Computed values

## Co(iPr-dad)2 adsorbed on Si-terminated CoSi2(111) precovered with 4.0 I per nm², 1.49 nm² cell, iPr-dad: 1,4-diisopropyl-1,4-diazabutadiene
rev-vdW-DF2 results
longest C-C bond length within the adsorbate: 1.53 Å
longest Co-N bond length within the adsorbate: 1.92 Å
longest C-N bond length within the adsorbate: 1.49 Å

## Hf2Si (space group I4/mcm), off-center N on Si's site
DFT-PBEsol results
remark: not checked against measurements
formation energy relative to that of N's most stable site (extreme Hf-rich limit, where a native defect costs no energy): 0.00 eV
formation energy relative to that of N's most stable site (extreme Si-rich limit, where a native defect costs no energy): 3.66 eV
formation energy relative to that of N's most stable site (chemical potentials midway between their two extremes): 1.64 eV